With r2SCAN+rVV10 with HSE06 band edges, we obtain for an arsenic monovacancy in As4HgIn4Se (R3m) (Wyckoff position 3a at (0, 0, 0.05), chemical potentials most favourable to the defect) (remark: further charges may be stable) an energy of defect formation with the Fermi level at the gap centre of 1.65 eV.
With r2SCAN+rVV10, we obtain for AlCaIrSr (R3m) a volume of 30.4 A^3/atom.